Within r2SCAN+rVV10, C₂₄H₂₆N₄ [P-1] is found to have a conduction-band effective mass at 8° from [110] of 5.1 mₑ, a conduction-band effective mass at 20° from [1−10] of 36 mₑ and an electron effective mass along a direction 17° from the reciprocal axis c* of 42 mₑ. Within r²SCAN, Li₂ZnSnF₆ [R3] is found to have an electron effective mass in the ab plane of 0.89 mₑ and a conduction-band effective mass along c of 0.66 mₑ. 1T-zirconium diselenide was studied in r2SCAN+rVV10, where its electron effective mass in the ab plane equals 0.43 mₑ and its conduction-band effective mass along c equals 1.4 mₑ. Pb₄SeCl₆ [Cm] was studied in r2SCAN+rVV10, where its electron effective mass along [010] equals 0.31 mₑ, its electron effective mass me* at 14° from a equals 0.58 mₑ and its electron effective mass along a direction 14° from the reciprocal axis c* equals 0.73 mₑ. CuZnPdO₄ [Imma] was studied in r²SCAN, where its conduction-band effective mass along c equals 0.36 mₑ, its me*[100] equals 0.43 mₑ and its electron effective mass along [010] equals 0.68 mₑ. SrCaCoO4 [P-1] was studied in r2SCAN+U, where its conduction-band effective mass at 17° from [1−1−1] equals 28 mₑ. Ca₂BiScO₆ [P2₁/c] was studied in r²SCAN, where its electron effective mass along a direction 9° from the reciprocal axis c* equals 0.67 mₑ, its electron effective mass along [010] equals 0.70 mₑ and its electron effective mass me* at 9° from a equals 1.0 mₑ. Cs₂NaAlSb₂ [Ibam] was studied in r2SCAN+rVV10, where its conduction-band effective mass along c equals 0.37 mₑ, its me*[100] equals 0.49 mₑ and its electron effective mass along [010] equals 1.9 mₑ. KAsP₂S₆ [P2₁] was studied in r2SCAN+rVV10, where its electron effective mass along [010] equals 1.0 mₑ, its me* (⊥ bc) equals 4.4 mₑ and its conduction-band effective mass along c equals 35 mₑ. Rb2PbNpS4 [P2/m] was studied in r2SCAN+rVV10, where its electron effective mass along [010] equals 4.9 mₑ. K₂MgCuH₅ [Cmc2₁] was studied in r²SCAN, where its me*[100] equals 0.61 mₑ, its electron effective mass along [010] equals 1.2 mₑ and its conduction-band effective mass along c equals 2.2 mₑ. Cu2MgSnTe4 [I-42m] was studied in r2SCAN+rVV10, where its electron effective mass in the ab plane equals 0.24 mₑ and its conduction-band effective mass along c equals 0.30 mₑ.